Computed values

intermetallic MgLaNi2Zn2 (P-3m1, #164) by DFT-r2SCAN -> mass per unit volume 6.454 g/cc, average nearest-neighbor distance 2.631 Å, a-axis length 4.245 Å, lattice constant c 6.783 Å, average Ni-site bond length (10 nearest neighbors) 2.788 Å
AgCoP (silver cobalt phosphide) (F-43m, #216) by DFT-PBEsol -> θ_D from elastic constants 264.3 K
BeHgS2 (beryllium mercury sulfide) (P-4m2, #115) by PET-MAD-S 1.6+D3(BJ) (machine-learned potential) (remark: without LO-TO splitting) -> highest phonon wavenumber at q = 0 (without LO–TO splitting) 555 1/cm
ordered PtSe1.2Te0.8 (P3m1, #156), +2.25% uniaxial strain along [11-20], other dimensions held by r2SCAN+D3(BJ) (remark: without LO-TO splitting) -> highest phonon wavenumber at q = 0 (without LO–TO splitting) 207 1/cm
NiPdZn2As2 (nickel palladium zinc arsenide) (P-4m2, #115), +1.5% uniaxial strain along [100], other dimensions held by PET-OMat-S (machine-learned potential) -> E(ε) − E(0) 1.599 meV atom⁻¹, σ (uniaxial, tension positive) 2.054 GPa
VCu3S3Se (R3m, #160), +1.5% uniaxial strain along [11-20], other dimensions held by DFT-PBEsol -> lowest zone-center optical phonon frequency (negative if imaginary) 88.71 1/cm, relative permittivity ε_r (electronic contribution, averaged over directions) 7.796, long-wavelength index of refraction (isotropic average) 2.792
Ba4SSe3 (R-3m) by DFT (LDA) -> average electron effective mass 0.39 m₀
intermetallic CaPtGaAl2 (I4mm, #107) by vdW-DF -> computed VBM–CBM gap 0.00 eV